1. aqueous [Ga(C6H5N3)2(H2O)4]³⁺ ion, octahedral, singlet, ligand bound by 2 ring N, protonated at ring N ×2; ligand, in any protonation state: benzotriazole: B3LYP-D4/C-PCM with no outer waters r(Ga–N_ring) 2.023 Å, shortest Ga–O(water) distance 2.023 Å, maximum Ga–O(water) bond length 2.030 Å